diamond cubic Si, point defect Ir_Si, charge +1 / r2SCAN (remark: such values missed their lab check; one k-point can split like atoms by about 0.3 eV; the frozen core may make Si's shifts 10 to 20% too large) / initial-state Si 2p binding-energy shift from the perfect crystal (mean over 4 atoms 2.3 Å from the defect's centre) 0.46 eV / initial-state Si 2p binding-energy shift from the perfect crystal (mean over 9 atoms 3.8 Å from the defect's centre) 0.28 eV / initial-state Si 2p binding-energy shift from the perfect crystal (mean over 2 atoms 3.9 Å from the defect's centre) 0.27 eV
melt-quenched amorphous InGaZnO₄ (quench rate 270 K/ps), Ga atom (bonded to 4 O at 1.84 to 1.91 Å), defect-free, quenched sample 3 / r2SCAN (remark: such values missed their lab check; a learned potential made the glass) / quadrupole coupling C_Q of ⁷¹Ga 13.5 MHz / field-gradient asymmetry η 0.45
gas-phase dissociation AlH3(CO)⁺ (in loosely held pieces) → AlH2(CO)⁺ + H / ωB97M-V//ωB97X-D3(BJ) (remark: not checked against measurements) / dissociation energy at 0 K 1.10 eV
amorphous HfO2 with 6.7 OH per nm², HfCl4 adsorbed on a full inhibitor layer of pyrrole (bound by pyrrole + OH* → C4H4N* + H2O; 3.3 per nm²), less one molecule per cell,, 1.19 nm² cell / r2SCAN+rVV10 (remark: not checked against measurements; includes a rearrangement of the surface; one patch of a glass that a learned potential made) / molecular adsorption energy (negative if bound) -2.25 eV
Si dangling bond (backed by two Si and one O) with P in place of the Si near the interface of Al2O3 on Si(001), 0.6 Å into the Si from interface 2, the lower (001) face of Si against Al2O3 / HSE06 (remark: one site in one model; this method missed its lab check) / isotropic P-31 hyperfine coupling of the atom with the most spin (charge state -1) 121.5 MHz
an extra In atom in amorphous SiBCN with 8% H, charge +1, mean over cells / HSE06 on r2SCAN geometries (remark: not checked against measurements; the glass is a bond-switching model; the guest binds to a flaw of the glass in some cells) / barrier to migrate 10 Å from its lowest site 1.78 eV
glassy SiO₂, reaction Si-O + H2O → Si-OH + H-O of one molecule with one Si-O bond, at one 1.63 Å bond picked as typical, with the attacked Si bonded to 4 O, and the leaving O to 2 Si at an angle of 126° to the bond / r2SCAN+rVV10 (remark: a learned potential made the glass) / zero-point correction to the energy of the molecule beside the bond before it reacts (relative to the free gas and the empty glass) 0.09 eV / zero-point correction to the transition-state energy (relative to the free gas and the empty glass) 0.00 eV / zero-point correction to the reaction energy (from the free gas and the empty glass) 0.11 eV
the reaction Al(CH3)2Cl* → Al(CH3)Cl* + CH3* on Al-terminated θ-CuAl2(001) precovered with 6.8 CH3 per nm², 1.46 nm² cell / rev-vdW-DF2 (remark: the surface itself rearranges; the layer rearranges into a higher form than its reference, and a lower one may exist) / Al-C distance in the transition state (breaking bond) 2.64 Å / magnitude of the transition state's imaginary frequency (rigid slab) 65 cm-1 / net Bader charge on the adsorbate in the transition state -0.54 e / zero-point correction to the forward barrier 0.04 eV
the aqueous equilibrium [Si(C6H4O2)2(OH)]⁻ + H2O ⇌ [Si(C6H4O2)2(OH)2]²⁻ + H⁺, ligand, in any protonation state: catecholate / LC-ωPBE-D3(BJ)/SMD//B3LYP-D4 with no outer waters and a literature proton hydration energy (remark: the same calculation in ωB97M-V/SMD missed its lab check; the method's mean absolute error on like measurements is 4.1 log units) / pKa at 25 °C 17.2
gas-phase reaction CH3CHNH → CH3CN + H2 / rev-vdW-DF2//PBE0-D3(BJ) (remark: not checked against measurements) / reaction enthalpy at 298 K 38.5 kJ/mol
wurtzite Ga₀.₆₇Sc₀.₃₃N(0001) film sandwiched between Nb-terminated NbN(111) electrodes under short-circuit conditions, 8 cation planes thick, ordered alloy with zigzag chains of the rarer cation, rock-salt NbN strained to fit the film, abrupt single-domain model / PBEsol on r2SCAN+rVV10 geometries (remark: not checked against measurements; the electrode is strained by up to 6.2%) / out-of-plane electric field in the film (negative if it opposes the polarization) -1.0 MV/cm
polar tetragonal (P4mm) PbTiO₃(001) slab between the (001) faces of two short-circuited platinum electrodes, 13 cation planes thick, ending in PbO, fcc Pt strained to fit the film, abrupt single-domain model, planes counted from the interface that the polarization points away from / r2SCAN+rVV10 (remark: not checked against measurements) / out-of-plane polar cation-anion offset in cation plane 7 0.45 Å / out-of-plane polar cation-anion offset in cation plane 8 0.33 Å / out-of-plane polar cation-anion offset in cation plane 9 0.44 Å / out-of-plane polar cation-anion offset in cation plane 10 0.33 Å / out-of-plane polar cation-anion offset in cation plane 11 0.45 Å / out-of-plane polar cation-anion offset in cation plane 12 0.33 Å
amorphous In-Ga-Zn oxide (In:Ga:Zn = 3:1:2), Zn atom (bonded to 4 O; 3.41 Å from the defect) at an O vacancy holding two H (charge +2; as one H on metal and a hydroxyl; the missing O was bonded to 2 In and 1 Ga; nearest metals In at 2.1 Å, In at 2.4 Å, Ga at 2.4 Å, Ga at 3.2 Å and Zn at 3.5 Å) / r2SCAN (remark: not checked against measurements; a learned potential made the glass; without the cell's charged background, about 0.2 eV higher per unit of positive charge; with the core hole its sign may differ) / initial-state Zn 1s binding-energy shift (relative to its element's mean in the defect-free film) -0.15 eV / initial-state Zn 1s binding-energy shift (relative to the same atom without the defect) -0.09 eV
a-Al₂O₃ with a surface OH coverage of 7.2 per nm², Mo(CO)6 adsorbed on a full inhibitor layer of (dimethylamino)dimethyl(octyl)silane (bound by SiMe2(nOct)(NMe2) + H* → SiC10H23* + C2H7N; 2.7 per nm²), less one molecule per cell,, 1.11 nm² cell, gas at 10 Pa / transition-state theory on optB88-vdW//r2SCAN+rVV10 (remark: not checked against measurements; one patch of a glass that a learned potential made; the slab has a lower form; with estimated vibrations) / log10 of the equilibrium fractional coverage by the intact molecule, ignoring reactions (250 °C) -6.1
the reaction Al(N(CH3)2)(CH3O)* → Al(CH3O)* + N(CH3)2* on Al3Ta(110) / non-spin-polarized r2SCAN+rVV10//rev-vdW-DF2 (remark: the same calculation in rev-vdW-DF2 missed its lab check; these minima needn't be the lowest) / forward barrier from the local minimum just before the transition state 0.897 eV / reverse barrier from the local minimum just after the transition state 0.604 eV
Cl⁻ production by DEA to gas-phase RuH₂Cl with RuH₂ as the neutral fragment / CCSD(T)//ωB97X-D3(BJ) (remark: not checked against measurements; a species has a lower, rearranged form) / thermochemical threshold energy at 0 K -0.12 eV
the (11-26)[1-100] symmetric tilt grain boundary in hcp Ti / r2SCAN (remark: this method missed its lab check; a lower structure may exist) / grain boundary energy 0.76 J/m² / excess volume per area 0.14 Å
Ti substituting for Co at the Σ11 (113)[1-10] symmetric tilt grain boundary in fluorite CoSi2, one solute atom per 0.94 nm² / r2SCAN (remark: not checked against measurements; the host has moments that may be an artifact; the fracture surfaces are metastable) / Rice-Wang change in the work of separation per solute atom (negative if embrittling) (solute at its most stable site on either fracture surface) -0.83 eV / change in the work of separation per area (solute at its most stable site on either fracture surface) -0.14 J/m² / free-surface segregation energy from a substitutional site in bulk CoSi2 (negative if bound) (solute at its most stable site on either fracture surface) -2.16 eV
wurtzite-type AlN with charge-balanced vacancy concentrations of 4.17% on the cation sublattice and 4.17% on the N sublattice, stress-free, Al46N46 cell, single domain / r2SCAN+rVV10 / clamped-ion piezoelectric constant e33 -0.34 C/m² / internal-strain part of the piezoelectric constant e33 1.85 C/m² / clamped-ion elastic constant C33 419 GPa
a shorted capacitor of tetragonal (P4mm) BaTiO3 (001) between NiO2-ended LaNiO3(001) electrodes, 17 cation planes thick, ending in BaO, cubic perovskite LaNiO3 strained to fit the film, abrupt single-domain model, planes counted from the interface that the polarization points away from / r2SCAN+rVV10 (remark: not checked against measurements) / density of states at the Fermi level in cation plane 13 2.2e-05 per eV per cation / density of states at the Fermi level in cation plane 14 0.0031 per eV per cation / density of states at the Fermi level in cation plane 15 0.00024 per eV per cation / density of states at the Fermi level in cation plane 16 0.031 per eV per cation / density of states at the Fermi level in cation plane 17 0.0025 per eV per cation
process e⁻ + AgCl(CO) → AgCl⁻ + CO (DEA, gas phase) / PBE0-D3(BJ)//ωB97X-D3(BJ) (remark: not checked against measurements) / thermochemical threshold energy at 0 K -0.37 eV
layer of CN adsorbed on the (001) face of beta-Mo₂N terminated by both molybdenum and nitrogen, 1.08 nm² cell / rev-vdW-DF2 / work function (0.9 per nm²) 4.45 eV / mean Bader charge per adsorbate (0.9 per nm²) -1.25 e / work function (1.9 per nm²) 4.71 eV / mean Bader charge per adsorbate (1.9 per nm²) -1.25 e / work function (3.7 per nm²) 5.38 eV / mean Bader charge per adsorbate (3.7 per nm²) -1.20 e
Si(OEt)4 adsorbed on bare Si0.5Ge0.5(100), with buckled dimers (p(2×2)), coverage 0.82 per nm², intact / r2SCAN+rVV10 (remark: one random arrangement of the alloy) / deformation energy of the surface 0.26 eV / deformation energy of the adsorbate 0.43 eV / interaction energy of the deformed adsorbate and surface -2.27 eV / nonlocal dispersion term of the adsorption energy -0.71 eV
H/Si(001)-(2×1), H-covered everywhere but the reaction site, reaction SiHCl3(g) → SiHCl2* + Cl* (dissociative adsorption; SiHCl2 goes to the As atom and Cl to the Si atom) at the two atoms of one dimer (bare Si and bare As), 2.36 nm² cell / HSE06-D3(BJ)//r2SCAN+rVV10 (remark: r2SCAN+rVV10 missed its lab check on barriers) / activation barrier (from the adsorbed state) 0.88 eV / transition-state energy (relative to the separated reactants) 0.37 eV / overall barrier (largest rise from any state to a later one) 0.88 eV